DFT results

LiH2SI in Pmma by r2SCAN+rVV10 → volume per atom 20 Å³/atom
YNiAl2 in Cmmm, No. 65 by DFT-r2SCAN → volume per atom 18 Å³/atom